Simulation summary

Q: What does SCAN give for Cu₂ZnSnSeTe₃ (Cm) (remark: doubtful: it includes the strain energy of another functional's geometry)?
A: The formation energy is -0.26 eV per atom.

Task: estimate the optB88-vdW result for IrPd₂Al₄ (Cmmm).
Answer: formation energy -0.82 eV per atom

Task: estimate the HSE result for La₂Co₄ZnGe₃ (P4̄m2).
Answer: formation energy -0.22 eV per atom

Q: What does GGA-PBEsol give for CdCoOS (P4/nmm)?
A: The formation energy is -0.51 eV per atom.

Task: estimate the GGA-PBEsol result for CsRbPbZn₂S₄ (Cm).
Answer: formation energy -0.91 eV per atom

Q: What does GGA-PBEsol give for NaLa₂C₃O₉F (P6̄m2)?
A: The formation energy is -2.44 eV per atom.

Q: What does PET-OMat-S (machine-learned potential) give for TiZrV₂N₄ (P3m1)?
A: The formation energy is -1.33 eV per atom.

Q: What does GGA-PBEsol give for Mg₄S₂SeTe (Pm)?
A: The formation energy is -1.20 eV per atom.